Computed values

With PBEsol, we obtain for the Zn_Tl defect in TlMgLi2 (space group Fm-3m) (doped with 6.25% zinc) (remark: doubtful) an electronic density of states near the Fermi level (within about 0.4 eV) of 0.287 states/eV per atom.
With PBEsol, we obtain for PtGa4 (space group Ccce) a formation energy from the elements of -0.31 eV per atom.
With PBEsol, we obtain for the (110) surface of CoCu3 (space group P4/mmm) (3.5 Å film) a net magnetization of 0.46 μB/atom.
With PBE, we obtain for a (100)-oriented surface of Zr2SrBaO6 (space group I-42m) (11.8 Å thick) an electron affinity χ of 2.22 eV.